Simulation summary

F solute atom at the [001] symmetric tilt Σ5 (210) grain boundary in face-centred cubic Cu (one solute per 0.86 nm² of boundary area) was studied in DFT-r2SCAN (remark: not checked against measurements), where its surface binding energy of the solute relative to a substitutional site in bulk Cu, negative for binding, at the most stable site on either fracture surface equals -2.72 eV.